First-principles data

## gallium selenide, sheet
PBE results
electron affinity χ: 4.0 eV